First-principles data

At the optB88-vdW//rev-vdW-DF2 level, the dissociation of adsorbed Si<sub>2</sub>H<sub>6</sub> to adsorbed SiH<sub>3</sub>SiH<sub>2</sub> and H on Ru(0001) with 1.9 preadsorbed acetylacetonate ligands per nm² (1.59 nm² cell, acac: acetylacetonate) (remark: not checked against measurements; an adsorbate has partly split; it may split as it lands; an adsorbed state may be short-lived) shows a reaction energy relative to isolated adsorbed species, without coadsorbate interactions of -0.11 eV.
At the RPBE//rev-vdW-DF2 level, the reaction of adsorbed Al(CH<sub>3</sub>)<sub>3</sub>F with adsorbed MoO<sub>2</sub>F to form adsorbed Al(CH<sub>3</sub>)<sub>2</sub>F and MoO<sub>2</sub>(CH<sub>3</sub>)F on Mo(110) (remark: this method puts whole depositions too far uphill; a pose with a barely broken bond is lower) shows a reaction energy relative to isolated adsorbed species, without coadsorbate interactions of -0.42 eV.